Simulation summary

1. InLiCsBr3 (P2_1/m, no. 11): r²SCAN+rVV10 Cs-site Vzz -4.25 ×10²¹ V/m², ηQ(Cs) 0.13, Cs quadrupolar coupling magnitude 0.353 MHz, max. NQR freq. (Cs) 0.075 MHz, Li-site Vzz 0.056 ×10²¹ V/m², ηQ(Li) 0.71
2. Sc10As3P3 (P-62m, no. 189): r²SCAN Fermi-level density of states 0.67 per eV per atom
3. PuURb2Se6 (Fm-3m, no. 225): r²SCAN+rVV10 local magnetic moment on U 0.35 Bohr magnetons, local magnetic moment on Pu 4.22 Bohr magnetons, local magnetic moment on Se -0.11 Bohr magnetons
4. Pd2FeO6 (P-31m, no. 162): r²SCAN+rVV10 formation energy per atom -0.71 eV per atom
5. AuSbO4 (Cmmm, no. 65): r²SCAN+rVV10 energy above the ground-state hull 65 meV/atom, cohesive energy 3.88 eV per atom, calculated density 7.70 g/cm3, ΔEf with SOC -0.888 eV per atom
6. OsRb2F6 (I4/mmm, no. 139): r²SCAN shifted to the HSE06 gap calculated energy difference ΔE (absorption onset minus band gap) 1.42 eV, photon energy hν at the 10 per micron onset of direct absorption 7.12 eV, α_dir(589 nm) 0.00 per μm, ideal solar cell efficiency for a 0.5 μm thick absorber with direct absorption only 0.3 %
7. Pb4Tl3 (I4/mmm, no. 139): r²SCAN CIELAB lightness L* 88, colour parameter a* -1, b* value -1, CIELAB chroma 1
8. Ga2Se2S (Cc, no. 9): r²SCAN electron effective mass at 4° from c* 0.17 m0, electron effective mass along b 0.25 m0, effective mass of electrons at an angle of 4° to the crystallographic a axis 0.28 m0
9. CrSrCsCl6 (P312, no. 149): r²SCAN+U+rVV10 energy above the ground-state hull 92 meV/atom, calculated density 2.64 g/cm3
10. Rb3CuHg2F9 (C2/m): r²SCAN+U nearest-neighbour bond length d(Cu–F) 1.93 Å, nearest-neighbour bond length d(Hg–F) 2.20 Å, nearest-neighbour bond length d(Rb–F) 2.83 Å
11. MgYbK2P2 (P-4m2, no. 115): r²SCAN+rVV10 formation energy per atom -0.90 eV per atom
12. FrCmPo2 (R-3m, no. 166): r²SCAN+rVV10 electron mass m* in the basal (ab) plane 0.48 m0, me* along c 0.83 m0